Compound; Symmetry; Functional; Theoretical least direct gap [eV]
Mn₅TeCl₉; P2₁/c; hybrid DFT (HSE06); 1.00
CrSn2O6; Pbcn; r2SCAN+U+rVV10; 0.65